Cd knock-out event in AlAs at +0.5% lattice strain / PBEsol with the dimer method / barrier for return to the original site: 0.253 eV
Ga knocked out of GaP at +0.2% strain / PBEsol with the dimer method / barrier for return to the original site: 0.369 eV
Cd knock-out event in AlP at +1.5% lattice strain / PBEsol with the dimer method / barrier for return to the original site: 0.231 eV
Ge knock-out event in GaSb at −2.5% lattice strain / VASP (LDA) / barrier for return to the original site: 0.799 eV / pair relaxation volume ΔV_rel: -16.6 Å^3